Relaxed structures from a DFT study of an O vacancy near the interface of monoclinic ZrO2(001) on amorphous SiO2

They can include metastable forms and reference structures, such as a clean host or a free molecule. Learned potentials proposed many of the starting structures, and made any amorphous part.

A periodic cell (O355Si78Zr100, charge +2), relaxed in HSE06:
533
Lattice="11.6852 11.6515 0 -11.4247 11.6515 0 0 0 26.6745" pbc="T T T"
O 0.926 6.716 0.041
O -0.915 1.828 0.134
O 0.544 4.087 0.087
O 8.031 8.895 0.114
O 3.534 11.393 0.117
O -7.981 11.454 0.093
O 0.634 15.705 0.096
O 3.028 20.353 0.114
O 2.497 8.683 0.234
O -3.604 8.882 0.184
O -0.8 13.333 0.163
O 1.309 18.457 0.242
O 6.334 15.812 0.355
O -5.17 15.893 0.381
O 0.738 21.03 0.527
O -1.832 5.305 0.577
Zr -5.723 11.491 0.634
O -3.786 11.849 0.633
O 7.699 11.933 0.618
O 2.968 13.922 0.57
O -8.588 13.967 0.599
O -1.693 16.997 0.551
Zr 5.832 11.518 0.671
O -6.149 7.057 0.812
O 5.399 7.16 0.789
Zr -1.659 8.966 1.004
Zr 3.609 18.441 1.01
Zr -1.317 20.723 0.991
Zr 0.825 2.241 1.281
Zr -3.749 4.498 1.278
Zr 3.574 6.897 1.259
Zr 0.957 13.89 1.267
Zr -3.565 16.197 1.302
Zr 9.37 12.446 1.438
Zr 4.905 14.851 1.437
Zr -6.604 14.878 1.47
Zr 0.104 5.616 1.599
Zr -9.097 10.182 1.575
Zr 2.545 10.263 1.644
Zr -2.237 12.516 1.561
Zr 0.26 17.277 1.619
Zr -4.786 8.012 1.728
Zr 6.887 8.08 1.691
O 3.702 4.979 1.777
O 1.363 11.925 1.8
O -10.191 11.967 1.812
O 8.524 14.351 1.846
O 3.789 16.551 1.811
O -5.683 9.834 1.869
O 5.94 9.832 1.929
O -3.034 14.383 1.898
O -0.813 7.453 2.027
O -0.691 19.06 2.048
O -1.416 10.763 2.393
O 10.218 10.782 2.431
O -5.89 13.126 2.399
O 5.637 13.097 2.398
O -3.788 6.203 2.486
O -3.64 17.891 2.482
O 0.923 3.84 2.58
O -8.252 8.45 2.606
O 3.388 8.457 2.617
O 1.039 15.455 2.579
O 8.693 8.734 2.738
O -0.616 1.758 2.779
O 1.775 6.367 2.756
O -2.923 8.692 2.774
O -0.47 13.379 2.794
O 1.873 17.967 2.82
O 3.919 11.03 2.869
O -7.684 11.058 2.852
O -5.062 15.704 2.891
O 6.489 15.669 2.873
O 1.217 9.763 3.166
O -1.133 5.182 3.256
O 8.336 12.207 3.302
O 3.683 14.509 3.279
O -7.832 14.566 3.283
O -1.019 16.81 3.256
O 1.396 21.476 3.288
O -3.228 12.244 3.382
O -5.659 7.648 3.543
O 5.93 7.643 3.503
Zr 0.353 11.632 3.706
Zr -11.181 11.653 3.702
Zr 7.356 13.957 3.739
Zr 2.636 4.661 3.759
Zr -1.992 7.029 3.769
Zr 4.949 9.436 3.843
Zr -6.697 9.453 3.8
Zr -4.231 13.994 3.795
Zr 2.782 16.302 3.75
Zr -1.837 18.691 3.76
Zr -2.833 10.38 4.133
Zr 8.771 10.398 4.129
Zr -7.423 12.725 4.073
Zr 4.148 12.736 4.095
Zr -0.604 3.388 4.205
Zr -5.191 5.723 4.217
Zr 1.771 8.014 4.183
Zr -0.472 15.042 4.212
Zr -5.048 17.4 4.225
Zr 1.923 19.661 4.162
O -9.464 12.467 4.447
O -2.61 3.059 4.545
O 4.358 5.454 4.499
O -4.85 10.12 4.487
O 6.753 10.095 4.52
O 2.085 12.386 4.452
O 4.497 17.061 4.523
O -0.227 7.602 4.601
O -2.483 14.715 4.567
O -0.092 19.257 4.605
O 1.316 3.689 5.14
O -3.28 5.994 5.141
O -0.935 10.649 5.051
O 10.637 10.662 5.075
O -5.533 12.998 5.088
O 6.036 12.999 5.074
O 1.438 15.316 5.142
O -7.893 8.336 5.196
O 3.659 8.342 5.193
O -3.15 17.645 5.152
O -0.291 1.492 5.384
O 2.091 6.139 5.422
O -2.5 8.45 5.414
O -7.124 10.82 5.399
O 4.47 10.809 5.415
O -0.165 13.121 5.383
O -4.748 15.465 5.446
O 6.814 15.463 5.432
O 2.233 17.77 5.443
O -2.364 20.103 5.412
O 1.365 9.102 5.901
O 8.363 11.421 5.946
O -7.807 13.726 5.947
O 3.746 13.72 5.939
O 1.504 20.707 5.942
O -0.974 4.437 5.986
O -3.207 11.376 5.969
O -0.841 16.084 5.994
O -5.552 6.643 6.088
O 6 6.672 6.082
Zr 1.73 13.391 6.348
Zr 1.61 1.747 6.351
Zr -3.002 4.083 6.405
Zr 3.963 6.411 6.43
Zr -0.613 8.685 6.402
Zr -5.219 11.044 6.358
Zr 6.368 11.05 6.372
Zr -2.866 15.74 6.419
Zr 4.092 18.053 6.432
Zr -0.469 20.331 6.403
Zr 0.775 5.108 6.838
Zr -3.802 7.405 6.835
Zr -8.425 9.733 6.794
Zr 3.142 9.741 6.797
Zr -1.453 12.073 6.75
Zr 10.12 12.076 6.753
Zr -6.073 14.425 6.774
Zr 5.491 14.43 6.763
Zr 0.915 16.757 6.838
Zr -3.654 19.061 6.841
O -4.775 9.194 7.142
O -9.39 11.538 7.079
O 2.183 11.543 7.093
O 4.412 4.581 7.181
O 6.801 9.202 7.156
O -2.371 13.908 7.185
O 9.19 13.913 7.182
O 4.544 16.223 7.188
O -0.124 6.923 7.278
O 0.002 18.562 7.286
O -0.603 10.369 7.663
O -5.186 12.712 7.701
O 6.374 12.716 7.697
O -0.469 22.019 7.676
O 1.651 3.391 7.754
O -2.929 5.709 7.794
O -7.533 8.025 7.805
O 4.025 8.031 7.802
O 1.78 15.032 7.752
O -2.793 17.361 7.811
O 0.118 1.288 8.001
O -6.717 10.593 7.982
O 4.843 10.589 7.988
O 0.246 12.934 7.996
O -4.331 15.297 8.049
O 7.219 15.293 8.033
O 2.478 5.958 8.07
O -2.111 8.249 8.082
O 2.611 17.6 8.08
O -1.978 19.898 8.085
O 1.999 9.366 8.521
O 9.007 11.73 8.547
O 2.144 21.027 8.542
O -2.541 11.737 8.557
O -7.121 14.111 8.584
O 4.433 14.101 8.573
O -0.321 4.747 8.651
O -4.842 7.092 8.721
O 6.713 7.088 8.723
O -0.191 16.394 8.661
Zr -10.451 11.207 8.939
Zr 1.101 11.205 8.936
Zr 3.348 4.25 9.034
Zr -5.839 8.879 9.001
Zr 5.722 8.877 9.008
Zr -3.446 13.543 8.969
Zr 8.11 13.539 8.957
Zr 3.482 15.892 9.034
Zr -1.243 6.567 9.134
Zr -1.106 18.218 9.139
Zr -6.692 12.258 9.336
Zr 4.86 12.257 9.333
Zr 0.159 2.925 9.426
Zr -2.112 9.922 9.397
Zr 9.452 9.921 9.399
Zr 0.285 14.574 9.427
Zr -4.401 5.252 9.475
Zr 2.504 7.622 9.502
Zr -4.269 16.907 9.493
Zr 2.642 19.271 9.501
O -8.697 11.909 9.706
O 2.856 11.891 9.714
O -4.101 9.605 9.777
O 7.461 9.598 9.783
O -1.837 2.438 9.921
O -1.71 14.095 9.931
O -6.284 16.581 9.918
O 5.274 16.577 9.912
O 0.533 7.153 9.97
O 0.671 18.803 9.973
O -0.231 10.225 10.227
O -0.093 21.881 10.234
O -4.797 12.512 10.3
O 6.756 12.506 10.293
O 2.153 14.86 10.349
O 2.026 3.214 10.353
O -2.537 5.401 10.407
O -7.11 7.809 10.428
O 4.44 7.807 10.429
O -2.407 17.071 10.446
O 0.478 0.995 10.611
O -6.362 10.308 10.567
O 5.198 10.301 10.571
O 0.605 12.642 10.605
O -4.02 14.968 10.588
O 7.532 14.961 10.569
O 2.862 5.642 10.68
O 3 17.289 10.679
O -1.777 7.951 10.797
O -1.637 19.614 10.79
O 2.119 8.912 11.14
O -7.076 13.285 11.114
O 4.474 13.287 11.103
O 2.256 20.56 11.145
O -2.521 11.038 11.183
O 9.04 11.041 11.182
O -0.224 3.908 11.291
O -0.092 15.555 11.298
Zr -2.277 3.648 11.63
O -4.8 6.181 11.574
Zr -9.09 12.866 11.594
Zr 2.462 12.863 11.591
O -4.677 17.835 11.581
Zr 4.744 5.966 11.69
Zr -4.439 10.546 11.668
Zr 7.124 10.539 11.67
Zr -2.139 15.302 11.654
Zr 4.881 17.614 11.685
Zr 0.104 8.304 11.774
Zr -5.253 13.874 11.845
Zr 6.301 13.869 11.832
Zr 0.247 19.959 11.773
Zr -7.68 9.539 11.943
Zr 3.872 9.541 11.942
Zr -0.724 11.625 11.888
Zr 10.836 11.625 11.893
Zr 1.561 4.63 12.088
Zr 1.696 16.281 12.083
O -3.977 8.84 12.433
O 7.597 8.833 12.434
O -8.513 11.225 12.365
O 3.047 11.227 12.372
Zr -3.098 7.104 12.486
O 5.167 15.53 12.537
Zr -2.948 18.748 12.471
O 1.466 6.928 12.618
O -6.392 15.53 12.55
O 1.609 18.579 12.619
O -0.472 9.907 12.729
O -0.337 21.558 12.734
O 2.569 2.915 12.912
O -4.177 12.338 12.931
O 7.382 12.341 12.925
O -1.733 13.299 12.874
O 9.825 13.305 12.868
O 2.7 14.566 12.901
O -7.533 7.769 13.039
O 4.009 7.774 13.042
O -2.155 5.001 13.099
O -6.067 10.616 13.137
O 5.498 10.615 13.135
O -3.751 14.736 13.098
O 7.804 14.742 13.075
O -1.998 16.626 13.147
O -10.733 12.272 13.221
O 0.823 12.273 13.209
O -0.854 18.758 13.243
O 3.295 5.45 13.324
O -1.002 7.118 13.271
O 3.439 17.096 13.319
Si 2.722 6.944 13.634
O 4.933 13.265 13.635
Si -7.395 14.77 13.604
Si 4.161 14.773 13.589
Si 2.867 18.589 13.632
O 0.445 4.825 13.677
O -6.622 13.262 13.655
Si -3.131 13.362 13.706
Si 8.425 13.373 13.693
O 0.598 16.472 13.681
Si -0.92 5.606 13.977
Si -0.757 17.267 13.992
O 1.591 9.886 14.31
Si -6.368 11.714 14.288
Si 5.187 11.722 14.275
O 1.735 21.537 14.311
O -3.248 18.662 14.45
O -3.425 7.018 14.46
Si -10.724 11.345 14.536
Si 0.828 11.351 14.528
O 2.301 7.475 15.105
O -0.682 11.079 15.095
O 10.878 11.065 15.107
O -7.627 11.185 15.104
O 3.928 11.186 15.087
O -7.471 15.218 15.108
O 4.08 15.213 15.094
O 2.45 19.12 15.104
O -3.204 13.325 15.327
O 8.343 13.359 15.313
O -5.268 11.891 15.442
O 6.278 11.925 15.433
O -1.159 5.31 15.551
Si 1.642 8.877 15.594
O -2.463 9.157 15.646
O -0.921 17.044 15.587
Si 1.781 20.518 15.588
O 9.093 9.151 15.69
O -9.924 12.008 15.797
O 1.631 12.015 15.785
Si -3.214 7.726 15.885
Si -3.077 19.361 15.883
O 0.115 8.761 16.095
Si -1.093 9.861 16.094
O 0.248 20.381 16.06
Si -0.945 21.494 16.108
Si 2.932 11.211 16.339
Si -4.51 13.023 16.295
Si 7.038 13.06 16.28
Si -8.627 11.203 16.355
O 6.891 7.907 16.527
O -5.402 14.373 16.504
O 6.143 14.408 16.508
Si 4.75 15.258 16.549
O -4.642 7.943 16.583
Si -6.784 15.234 16.558
O -9.023 9.658 16.705
O 2.539 9.668 16.697
O 4.838 5.145 16.897
O 4.896 16.829 16.874
O -2.371 6.921 17.038
Si -1.203 5.809 17.085
Si -1.048 17.501 17.131
O -2.273 18.548 17.058
O 0.24 6.437 17.445
O -7.882 14.598 17.545
O 3.65 14.619 17.532
O 10.386 10.44 17.587
O -1.249 10.471 17.562
O -7.998 11.953 17.624
O 3.564 11.97 17.601
O 0.329 18.207 17.597
O -6.894 7.741 17.731
O 4.654 7.732 17.691
O 7.375 12.424 17.723
O -4.193 12.402 17.75
Si -5.401 8.376 17.923
Si 6.147 8.381 17.859
O 6.375 9.972 17.941
Si 4.259 6.182 18.003
O -5.203 9.968 18.046
Si 4.369 17.848 18.024
O 2.681 6.006 18.196
O -1.449 4.699 18.279
O -1.279 16.336 18.277
O 2.789 17.741 18.263
Si -8.327 13.329 18.421
Si 3.228 13.34 18.403
Si 1.217 6.404 18.72
Si 7.102 11.177 18.746
O 1.527 1.691 18.759
Si -4.464 11.186 18.815
O 1.659 13.342 18.753
Si 1.334 18.09 18.849
Si -1.412 10.737 19.131
Si 10.158 10.737 19.143
O -4.868 7.747 19.332
O 6.688 7.788 19.282
O 5.151 17.352 19.346
O 5.008 5.751 19.366
O 1.295 7.864 19.385
O -3.007 10.817 19.446
O 8.551 10.81 19.392
O -0.622 12.091 19.502
O 10.926 12.107 19.516
O -7.414 13.384 19.737
O 4.158 13.392 19.706
O 1.391 19.475 19.66
Si -0.748 4.443 19.751
O 0.606 5.343 19.781
Si -0.604 16.061 19.757
O 0.762 16.932 19.824
Si 0.401 1.503 19.912
O 6.04 11.515 19.911
Si 0.54 13.131 19.906
O -0.695 9.538 19.963
O -5.503 11.563 19.995
O -0.592 21.208 20.03
O -0.345 2.918 20.062
Si 6.181 6.525 20.142
O -0.223 14.534 20.082
Si -5.388 6.469 20.169
O -4.145 5.491 20.427
Si 0.782 9.007 20.371
O 1.878 10.213 20.366
O -4.006 17.19 20.393
O -9.718 10.21 20.515
Si 0.848 20.679 20.558
Si 5 12.451 20.701
Si -6.588 12.469 20.768
O -1.717 4.864 20.984
O -1.595 16.493 20.97
O 1.339 12.598 21.24
O -10.236 12.648 21.261
Si 2.263 11.281 21.537
O 3.857 11.616 21.53
Si -3.181 5.009 21.623
O -6.089 6.842 21.594
O 5.515 6.93 21.581
Si -9.341 11.329 21.636
O -7.737 11.647 21.603
O 5.964 13.391 21.579
Si -3.054 16.692 21.593
O -5.666 13.436 21.673
O 0.732 8.425 21.89
O 5.401 15.877 22.108
O -6.2 15.967 22.067
O 0.698 20.222 22.112
O 7.92 15.234 22.196
O -3.687 15.292 22.183
Si 6.414 14.661 22.439
Si -5.198 14.75 22.448
Si 5.096 5.812 22.663
Si 5.178 17.376 22.684
O -3.057 17.859 22.747
O -3.214 6.155 22.798
O 1.839 10.556 22.953
O -9.812 10.694 23.08
O 3.679 17.455 23.231
O 3.61 5.941 23.255
Si 0.918 9.239 23.263
Si 0.91 21.066 23.471
O -0.528 9.641 23.825
O -5.356 17.594 23.95
O -5.543 5.909 23.97
O 6.241 14.128 23.972
O -5.391 14.361 24.018
Si -3.925 18.317 24.046
O -0.521 21.54 24.037
Si -4.108 6.596 24.088
O 7.251 8.237 24.305
O -4.299 8.18 24.353
O 1.569 8.271 24.405
O 10.42 12.336 24.431
O -0.115 2.961 24.496
O 1.699 4.812 24.479
O -0.987 12.084 24.46
O 1.841 16.214 24.469
O 8.41 10.496 24.57
O -0.156 14.543 24.556
Si 3.204 5.294 24.669
O -2.929 10.329 24.697
O 3.727 13.064 24.68
O -7.866 13.29 24.723
Si 3.337 16.775 24.666
O 1.493 20.134 24.663
O -0.824 5.442 24.834
O -0.612 17.114 24.847
Si -1.348 10.546 24.858
Si 9.941 10.849 24.88
Si 4.996 14.077 24.974
O 4.311 15.525 25.036
Si -6.593 14.273 25.061
Si 0.324 4.365 25.161
O -7.274 15.766 25.235
Si 0.438 15.934 25.151
Si -0.294 1.595 25.3
Si 7.404 9.483 25.343
Si -0.184 13.141 25.32
O -3.384 5.965 25.408
Si -4.107 9.442 25.356
O -3.17 17.731 25.358
O 3.191 6.571 25.735
O -5.399 10.335 25.703
Si 1.876 7.647 25.828
O 6.068 10.264 25.781
O -10.222 12.719 25.786
O 1.345 12.718 25.782
O 3.53 17.808 25.841
Si -1.629 17.885 25.839
Si -1.837 6.176 25.856
O -1.484 7.707 26.083
Si 2.971 12.737 26.075
Si -8.591 12.795 26.095
O -1.174 19.392 26.088
Si 1.527 19.938 26.261
O -0.919 10.357 26.412
O 5.411 13.477 26.445
O 10.077 10.83 26.502
O -6.118 13.582 26.468
